First-principles data

Mg2TaN3 [C2/c]; LDA; energy of formation: -1.61 eV per atom
PtNi2Pb [I-4m2]; GGA-PBEsol; energy of formation: 0.07 eV per atom
Ni$_{3}$In$_{2}$Bi [P6/mmm, no. 191]; HSE06; energy of formation: -0.12 eV per atom
La3Ga [I4/mmm]; GGA-PBEsol; energy of formation: -0.28 eV per atom